Simulation summary

Fe substitutional at the Mo site of freestanding single-layer 2H-MoTe2 by HSE (remark: r2SCAN+rVV10 and HSE06 give different structures; such sites, shapes and spins missed their lab check) => d(Fe–Te) to the nearest neighbour at q = -1 2.58 Å, Bader charge of the Fe atom in charge state -1 0.51 e